- Ca2AsH in Cmcm: DD-r²SCANH theoretical largest eigenvalue gap in the neighborhood of the Fermi level 2.131 eV, theoretical energy gap between occupied and unoccupied states 2.131 eV
- Y3PtGa3 in P-1, neutral Pt_Ga (next to 1 Ga and 3 Pt), 28-atom cell, chemical potentials of the pure elements: r²SCAN E_f -0.30 eV
- Cd3ZnSn2O8 in Imm2, neutral Zn_Cd (4-fold site), 28-atom cell, chemical potentials of the pure elements: GGA-PBEsol E_f -0.48 eV
- TiMoCu in P4/nmm, neutral Cu_Ti, 24-atom cell, chemical potentials of the pure elements: HSE (remark: doubtful: it includes the strain energy of another functional's geometry) E_f 1.50 eV